{"compound": "NiCoFe2", "space_group": "P4/mmm", "method": "r2SCAN with spin-orbit coupling in second variation", "orbital magnetic moment of the most magnetic atom (r2SCAN) [μ_B]": 0.047}